According to DFT-PBE, NiAuSn8 in No. 21 has a cell volume per atom of 25 A^3/atom.